Compound, Symmetry, Case, Method, Result
Cs3RbAg2Bi2, Pm, -, GGA-PBEsol, bulk modulus 14 GPa
Mo2SiGe3, Cm, "neutral Mo vacancy (next to 8 Ge and 2 Si), 36-atom cell", r²SCAN+SOC, DOS within ~0.4 eV of EF 0.170 states/eV per atom
Zr3TiAs4, P3m1, "(11-20) surface, 5.6 Å film", GGA-PBEsol, WF 4.09 eV
KNaSr2Br6, R3, -, HSE06+BSE, 589 nm refractive index with excitonic contributions included 1.851
Ba2CuGeSi2, Fmmm, -, r²SCAN, DOS within ~0.4 eV of EF 0.300 states/eV per atom
Sr2MgGa3Al4, C222, "Si substitutional on Ga (Si_Ga) (5-fold site), 1 in every 9 substituted", v2-sregTM, DOS within ~0.4 eV of EF 0.282 states/eV per atom
Nb3Ni5Sb5, C2, "Ti substitutional on Nb (Ti_Nb) (site 1 of 2), 1 in every 6 substituted", HSE, ΔE_sub -0.25 eV
CuIrGeS4, Imma, "neutral antisite S on the Ir sublattice (S_Ir), 28-site supercell, all Δμ = 0 relative to the elemental phases", r²SCAN+D3(BJ)-ATM, E_f 4.12 eV